1. B3BiAsSb (P3m1): DFT-PBEsol elastic stiffness coefficient c13 36.54 GPa, elastic stiffness coefficient c33 248.4 GPa, elastic stiffness coefficient c44 75.44 GPa, VRH Poisson's ratio 0.183, aggregate compressional wave velocity V_P 5.545 km s⁻¹, polycrystalline shear wave velocity 3.455 km s⁻¹
2. ScGa2AlN4 (P3m1, No. 156): DFT-PBE elastic stiffness coefficient c13 96.01 GPa, elastic stiffness coefficient c33 290.3 GPa, elastic stiffness coefficient c44 52.68 GPa
3. Mg4ZnSe5 (I4/m, No. 87): PBE+D3(BJ) elastic stiffness coefficient c13 32.26 GPa, elastic stiffness coefficient c33 135.2 GPa, elastic stiffness coefficient c44 46.10 GPa, VRH Poisson's ratio 0.210, aggregate compressional wave velocity V_P 5.337 km s⁻¹, polycrystalline shear wave velocity 3.234 km s⁻¹
4. YSc2GaN4 (R-3m): DFT (r2SCAN) elastic stiffness coefficient c13 95.86 GPa, elastic stiffness coefficient c33 413.5 GPa, elastic stiffness coefficient c44 101.3 GPa, VRH Poisson's ratio 0.278, aggregate compressional wave velocity V_P 7.930 km s⁻¹, polycrystalline shear wave velocity 4.398 km s⁻¹
5. CdZn4S5 (I-4m2): DFT (LDA) elastic stiffness coefficient c13 69.03 GPa, elastic stiffness coefficient c33 111.5 GPa, elastic stiffness coefficient c44 43.31 GPa, VRH Poisson's ratio 0.327, aggregate compressional wave velocity V_P 5.262 km s⁻¹, polycrystalline shear wave velocity 2.667 km s⁻¹
6. TaWC2 (P4/mmm, No. 123): DFT-PBEsol elastic stiffness coefficient c13 127.6 GPa, elastic stiffness coefficient c33 812.0 GPa, elastic stiffness coefficient c44 170.0 GPa, VRH Poisson's ratio 0.254, aggregate compressional wave velocity V_P 6.567 km s⁻¹, polycrystalline shear wave velocity 3.772 km s⁻¹
7. RbBiO2 (R-3m): PBE+D3(BJ) elastic stiffness coefficient c13 40.89 GPa, elastic stiffness coefficient c33 113.4 GPa, elastic stiffness coefficient c44 33.83 GPa, VRH Poisson's ratio 0.270, aggregate compressional wave velocity V_P 4.116 km s⁻¹, polycrystalline shear wave velocity 2.311 km s⁻¹
8. Zn2PI (R3m): DFT-PBEsol elastic stiffness coefficient c13 9.02 GPa, elastic stiffness coefficient c33 32.36 GPa, elastic stiffness coefficient c44 3.68 GPa
9. WNb3 (P4/mmm, No. 123): DFT-PBEsol elastic stiffness coefficient c13 165.6 GPa, elastic stiffness coefficient c33 302.8 GPa, elastic stiffness coefficient c44 26.61 GPa, VRH Poisson's ratio 0.412, aggregate compressional wave velocity V_P 4.846 km s⁻¹, polycrystalline shear wave velocity 1.876 km s⁻¹
10. Hf2S3Se (P3m1, No. 156): r2SCAN+rVV10 elastic stiffness coefficient c13 8.36 GPa, elastic stiffness coefficient c33 36.47 GPa, elastic stiffness coefficient c44 10.43 GPa, VRH Poisson's ratio 0.215
11. HfNbCN (P4/mmm): rev-vdW-DF2 elastic stiffness coefficient c13 120.8 GPa, elastic stiffness coefficient c33 576.4 GPa, elastic stiffness coefficient c44 145.7 GPa, VRH Poisson's ratio 0.238, aggregate compressional wave velocity V_P 7.038 km s⁻¹, polycrystalline shear wave velocity 4.128 km s⁻¹
12. magnesium phosphide (P-3m1, No. 164): PBE+D3 elastic stiffness coefficient c13 31.54 GPa, elastic stiffness coefficient c33 110.1 GPa, elastic stiffness coefficient c44 33.03 GPa, VRH Poisson's ratio 0.294, aggregate compressional wave velocity V_P 6.756 km s⁻¹, polycrystalline shear wave velocity 3.648 km s⁻¹